Computed values

Formula  Space group  System  Theory  Remark  Result
Ga2AlP2As  P-3m1  -  HSE03  -  D(E) averaged from about 0.2 eV below to about 0.2 eV above E$_F$ 0.304 states/eV per atom
Ag$_2$NiSi  P6$_3$/mmc, hexagonal  -  HISS  -  D(E) averaged from about 0.2 eV below to about 0.2 eV above E$_F$ 0.280 states/eV per atom
PdGe (palladium monogermanide)  P2$_1$3, cubic  pressurized to 10 GPa  PBEsol  -  D(E) averaged from about 0.2 eV below to about 0.2 eV above E$_F$ 0.317 states/eV per atom
Ta$_3$GaC  Cmcm, orthorhombic  -  HSE03  -  D(E) averaged from about 0.2 eV below to about 0.2 eV above E$_F$ 0.297 states/eV per atom
BaNi  P63/mmc  -  optB86b-vdW  -  D(E) averaged from about 0.2 eV below to about 0.2 eV above E$_F$ 0.853 states/eV per atom
Hf$_2$TiSe$_4$Te$_2$  P3m1, trigonal  -  HSE06+D3(BJ)  -  D(E) averaged from about 0.2 eV below to about 0.2 eV above E$_F$ 0.165 states/eV per atom
W$_2$InSi$_3$  P4mm, tetragonal  -  HSE03  -  D(E) averaged from about 0.2 eV below to about 0.2 eV above E$_F$ 0.322 states/eV per atom
IrAl$_3$  Cmcm, orthorhombic  -  PBEsol  -  D(E) averaged from about 0.2 eV below to about 0.2 eV above E$_F$ 0.221 states/eV per atom
V$_6$CN$_2$  P$\bar{3}$1m, trigonal  -  LDA  -  D(E) averaged from about 0.2 eV below to about 0.2 eV above E$_F$ 0.526 states/eV per atom
Ba$_2$Mg$_3$Al  R$\bar{3}$m, rhombohedral  -  HSE06  -  D(E) averaged from about 0.2 eV below to about 0.2 eV above E$_F$ 0.676 states/eV per atom; Voigt–Reuss–Hill shear modulus 15.81 GPa; Young's modulus E in the Hill approximation 39.37 GPa; second-order elastic constant C$_{11}$ 47.31 GPa; second-order elastic constant C$_{12}$ 16.51 GPa; second-order elastic constant C$_{13}$ 14.56 GPa
SnMoS4  Cm  -  r2SCAN+rVV10  -  D(E) averaged from about 0.2 eV below to about 0.2 eV above E$_F$ 0.300 states/eV per atom
Pd4CuAl3  P4/mmm  -  vdW-DF2  -  D(E) averaged from about 0.2 eV below to about 0.2 eV above E$_F$ 0.359 states/eV per atom
ordered Ga$_{0.75}$Al$_{0.25}$As$_{0.25}$Sb$_{0.75}$  P3m1, trigonal  -  HSE12s  -  D(E) averaged from about 0.2 eV below to about 0.2 eV above E$_F$ 0.017 states/eV per atom; Voigt–Reuss–Hill shear modulus 36.49 GPa; Young's modulus E in the Hill approximation 90.58 GPa; second-order elastic constant C$_{11}$ 110.1 GPa; second-order elastic constant C$_{12}$ 36.06 GPa; second-order elastic constant C$_{13}$ 25.21 GPa
LiIr$_2$Ge$_2$  I4/mmm, tetragonal  -  MS-PBEl  -  D(E) averaged from about 0.2 eV below to about 0.2 eV above E$_F$ 0.414 states/eV per atom
Ti$_6$PdAu  Pm$\bar{3}$, cubic  -  MS2  -  D(E) averaged from about 0.2 eV below to about 0.2 eV above E$_F$ 1.158 states/eV per atom
VHf$_2$S$_3$Se$_3$  P3m1, trigonal  in the VPt$_2$S$_3$Se$_3$ lattice  rVV10+SOC  -  D(E) averaged from about 0.2 eV below to about 0.2 eV above E$_F$ 0.331 states/eV per atom; largest local spin magnetic moment μ$_{spin}$ 1.272 μB; largest orbital moment magnitude on any atom 0.018 μB
ZnCuAl  Ama2  on the lattice of AuCuAl  GAM  -  D(E) averaged from about 0.2 eV below to about 0.2 eV above E$_F$ 0.255 states/eV per atom
RhNiAl$_2$  Cm, monoclinic  -  rev-vdW-DF2  -  D(E) averaged from about 0.2 eV below to about 0.2 eV above E$_F$ 0.397 states/eV per atom; avg. Fermi velocity v$_F$ 4.786 10⁵ m/s
TiPtSSe$_3$  Pm, monoclinic  +1.5% isotropic strain within the (100) plane  optB88-vdW  -  D(E) averaged from about 0.2 eV below to about 0.2 eV above E$_F$ 0.092 states/eV per atom; ΔE vs. the undeformed cell 4.258 meV per atom; mean in-plane stress (negative in compression) 1.974 GPa
LaY2NC2  P-3m1  +2% biaxial strain in the (0001) plane, other dimensions held  r2SCAN-L  -  D(E) averaged from about 0.2 eV below to about 0.2 eV above E$_F$ 1.058 states/eV per atom; ΔE vs. the undeformed cell 10.93 meV per atom; mean in-plane stress (negative in compression) 5.318 GPa
TaPtSe$_3$Te  Cm, monoclinic  -2.4% isotropic strain within the (100) plane  vdW-DF-cx  doubtful: the average over energy may be far from the value at the Fermi level itself, and can even change the other way  D(E) averaged from about 0.2 eV below to about 0.2 eV above E$_F$ 0.583 states/eV per atom
Ba$_2$SrNa  Cmmm, orthorhombic  in the Ba$_2$SrCa lattice  PBEsol  -  D(E) averaged from about 0.2 eV below to about 0.2 eV above E$_F$ 1.313 states/eV per atom; polarization-averaged intraband plasma energy 2.727 eV; ρ × λ (directional average) 23.29 10⁻¹⁶ Ω m²
LaNiO$_3$  Imma, orthorhombic  strained +1.5% in shear between [010] and [001]  AM05  -  D(E) averaged from about 0.2 eV below to about 0.2 eV above E$_F$ 0.389 states/eV per atom
Y$_2$ZrP$_3$  I4/mmm, tetragonal  +1% isotropic strain within the (001) plane  r2SCAN+SOC  -  D(E) averaged from about 0.2 eV below to about 0.2 eV above E$_F$ 0.259 states/eV per atom; ΔE vs. the undeformed cell 3.484 meV per atom; mean in-plane stress (negative in compression) 2.578 GPa